{"compound": "(101)-oriented alpha-cristobalite SiO2 with 4.9 Q3 Si-OH surface sites per nm²", "system": "gain peak (mostly the O-H stretch of hydrogen-bonded OH bonded to Si) in the infrared difference spectrum (after less before, reacting groups only, field normal to the surface, 20 cm-1 line width) of the step O-MoCl4* + N2H4 → O-MoCl3(NHNH2)* + HCl (earlier: MoCl5 binds at O-H and loses Cl as HCl), 1.6 nm² cell", "method": "r2SCAN+rVV10", "remark": "not checked against measurements; the product may have lower forms", "per-cell gain in infrared absorption intensity, given as that of one equally tall line [km/mol]": 270}